crystal  symmetry  method  remark  result
KNd<sub>2</sub>NiO<sub>5</sub>  P2<sub>1</sub>/c, #14  r2SCAN+U  4f moments left out; the magnetic order is undecided  magnetic moment per atom 0.11 μ_B/atom
Cr<sub>2</sub>SeS<sub>2</sub>  P1, #1  r²SCAN  -  magnetic moment per atom 0.00 μ_B/atom
Sr<sub>2</sub>CoTcO<sub>5</sub>  Pnma, #62  r2SCAN+U  -  mean atomic volume 13.8 Å³ per atom
Re<sub>2</sub>FeB  Cmcm, #63  r²SCAN  -  mean atomic volume 11.7 Å³ per atom